According to HSE06, monoclinic Zn2CaCs2Se3S in Cm, no. 8 has an average distance from the Ca site to its 10 nearest neighbors of 3.196 Å. At the r²SCAN level, CaAs3 in C2/m shows an average distance from the Ca site to its 10 nearest neighbors of 3.255 Å.